Calculated properties

At the PBEsol ΔSCF on r2SCAN+rVV10 geometries level, a surface Ti atom (bonded to 5 O, and to N of the adsorbate; 1.5 Å below the adsorbate-free surface's top heavy atom) beside intact adsorbed trimethyl(pyrrolidino)silane on hydroxylated anatase TiO2(001), with 4.7 terminal OH per nm² (coverage 0.78 per nm²) (remark: its lab check passed, but had no case like this; the real surface's full reconstruction is left out; at best metastable, as a reacted form is lower; less sure for a transition metal in a compound) shows a ΔE_B(Ti 2p3/2) relative to the substrate line of -0.16 eV.